| Compound | Space group | Case | experimental value | Method | Remark | Result |
|---|---|---|---|---|---|---|
| Mo2VO6 | P42/mnm | - | - | HSE06 | - | density of states N(E) averaged over approximately E_F ± 0.4 eV 0.119 states/eV per atom; spin polarisation near the Fermi level -18.90 %; maximum spin magnetic moment on a single atom 1.357 μ_B |
| ZrPt2S6 | C2/m | two-dimensional structure, 1 layer | - | HSE06+D3 | - | CBM depth below vacuum 4.50 eV |
| Ce4Cu4O4Te3S | I4mm | - | - | SOGGA | - | calculated VBM–CBM gap 0.00 eV |
| La5AgZn4(110) surface | P4/mmm | 5.3 Å film | - | HSE12s | doubtful: the cells may differ in a second way, such as a distortion that only some of them made, so their differences needn't come from the stated change | work function Φ 2.82 eV |
| ordered Sr0.5Ca1.5Zn(110) surface | P4mm | 10.5 Å film | - | HISS | doubtful: it includes the strain energy of another functional's geometry | surface energy 0.51 J/m2 |
| cinnabar-type HgSe | - | Pt_Hg, 1 in 12 | undoped HgSe (F-43m): band gap = 0.0 eV (zero-gap material) | DD-RSH-CAM | - | calculated widest DOS gap near the Fermi level E_F 0.997 eV; calculated ε(lowest unoccupied) − ε(highest occupied) 0.997 eV |
| Mg2C3 | Pnnm | Br substituting for Mg, 1 in 16 | - | r2SCAN | - | a-axis lattice constant 5.287 Å; cell parameter along the b axis 6.518 Å; lattice parameter c 3.773 Å; mean distance between the dopant and its 5 nearest neighbours 2.581 Å; per-atom volume change ΔV/V_0 3.805 % |
| beta-Y2Si2O7 | C2/m | Re_Si, 1 in 6 | - | HSE06 | - | a-axis lattice constant 6.816 Å; cell parameter along the b axis 9.080 Å; lattice parameter c 4.836 Å; mean distance between the dopant and its 4 nearest neighbours 1.897 Å; per-atom volume change ΔV/V_0 2.415 % |
| Zr3CuAl3Si2 | P31m | - | - | TM | doubtful: the average over energy may be far from the value at the Fermi level itself, and can even change the other way | density of states N(E) averaged over approximately E_F ± 0.4 eV 0.395 states/eV per atom |
| TaMoN2 | P-6m2 | - | - | PET-OMAD-S (machine-learned potential) | without LO-TO splitting | highest Γ-point phonon frequency 581 cm-1 |
| HfSi3O8 | Immm | - | - | r2SCAN+rVV10 | - | electron band mass 0.84 mₑ |
| Fe2Ni3Al3 | Amm2 | - | - | PET-OMat-S (machine-learned potential) | - | ΔH_f -0.45 eV atom⁻¹ |
| FeGeOSe | Pca21 | - | - | r2SCAN | not the ground state | total magnetic moment per atom 1.00 Bohr magnetons per atom |
| NiTeO2 | R-3m | F_O, 1 in 16 | - | r2SCAN | - | density of states N(E) averaged over approximately E_F ± 0.4 eV 0.204 states/eV per atom; net spin magnetization integrated over the cell 0.091 μ_B; maximum spin magnetic moment on a single atom 1.643 μ_B |
| BaAu11Zn | C2/m | - | - | PET-OMat-S (machine-learned potential) | - | ΔH_f -0.25 eV atom⁻¹ |
| Mn2Pt9Sn | P4/mmm | - | - | PBEsol+DMFT | - | maximum long-time d-shell magnetic moment in the paramagnetic phase 3.960 μ_B; largest instantaneous d-electron local moment 4.060 μ_B |
| 24R-SiC | R3m | Cd_Si (site 1 of 8), 4.17% Cd | - | PBEsol | doubtful: the moment doesn't fit the electron count, so bands are partly filled on this k-mesh | net spin magnetization integrated over the cell 0.880 μ_B; maximum spin magnetic moment on a single atom 0.108 μ_B |
| Mg3Sn2ZnO6 | Pm | - | - | r2SCAN+D3(BJ) | - | a-axis lattice constant 3.808 Å; cell parameter along the b axis 4.106 Å; lattice parameter c 9.665 Å |
| Mg2ZnCdS3Se | Amm2 | - | - | PBEsol | - | direction-averaged hole mass m_h (harmonic mean) 0.459 mₑ; Voigt–Reuss–Hill shear modulus 19.71 GPa; E_Hill 53.22 GPa; highest zone-center phonon frequency of the computed cell 337.8 cm-1; mixing enthalpy with respect to Amm2 Mg2Cd2S3Se and Amm2 Mg2Zn2S3Se 19.84 meV atom⁻¹; ν_H 0.350 |
| Hf3Zr9Mo3C13F2 | P1 | close pair | - | HSE06 | doubtful: it includes the strain energy of another functional's geometry | pair interaction energy (negative = attractive) 1.693 eV |
| LaYNiCu | F-43m | - | - | optB88-vdW | doubtful: it includes the strain energy of another functional's geometry | ΔH_f -0.24 eV atom⁻¹ |
| BaLaNiRuO6 | I-4 | (100) surface, 11.1 Å film | - | HSE06 | - | average nearest-neighbour interatomic distance 2.032 Å; film thickness measured between the outermost atomic centers 10.41 Å; min. internuclear distance 1.831 Å |
| Be3ZnCd2Se3Te3(10-10) surface | P31m | 12.2 Å film | - | PBEsol+D3(BJ) | - | CBM depth below vacuum 3.71 eV |
| PdSe2 | Pa-3 | Zn substituting for Pd, 1 in 8 | - | r2SCAN+SOC | doubtful: it includes the strain energy of another functional's geometry | substitution energy -0.16 eV |